crystal & symmetry & system & functional & remark & ionization potential (IP) [eV] \\
\hline
ZrPt$_{2}$S$_{2}$Se$_{4}$ & Cm & isolated sheet, 4 ML & HSE06+D3 & doubtful & 6.08 \\
P & - & isolated sheet & HISS & - & 5.71 \\
Sn$_{2}$NiF$_{6}$ & P-3 & isolated sheet, 1 layer thick & rVV10 & - & 6.67 \\
ScBiO3 & P21/c & (100) surface, 13.0 Å film & PBEsol & - & 5.77 \\
ordered In$_{0.2}$Al$_{0.8}$As$_{0.2}$Sb$_{0.8}$(11-20) slab & R3m & film 6.5 angstroms in thickness & r2SCAN+D3(BJ)-ATM & - & 5.17 \\
Fr$_{3}$OI(10-10) slab & P6$_{3}$/mmc & film 21.1 angstroms in thickness & HSE06 & - & 3.92 \\
Cs$_{2}$K$_{2}$OsO$_{4}$(010) slab & C2/m & film 9.6 angstroms in thickness & HISS & - & 3.86 \\
TiS3 & - & neutral S-on-Ti antisite in a sheet, 32-atom cell & HSE12s & doubtful & 5.44 \\
Fr2TlAlF6 & Fm-3m & (110) surface, 9.6 Å film & PBEsol & - & 6.62 \\
GaAlAsSb & Pmm2 & (100) surface, 6.3 Å film & HSE06 & - & 5.08 \\
YSI & Pmmn & sheet, 2 layers & HSE06+D3 & - & 7.27 \\
MgSn$_{5}$Te$_{6}$(010) slab & C2/m & film 13.2 angstroms in thickness & PBEsol & - & 4.49 \\
Ge5Si4C & R3m & (11-20) surface, 3.8 Å film & HISS & - & 5.00 \\
Ca$_{2}$NH(11-20) slab & R-3m & film 14.1 angstroms in thickness & r2SCAN+rVV10 & - & 3.03 \\
RbCo$_{3}$O$_{6}$(010) slab & C2/m & film 8.4 angstroms in thickness & r2SCAN & - & 5.75 \\
MgCdTe2 & R3m & (11-20) surface, 4.6 Å film & HSE12 & - & 6.31 \\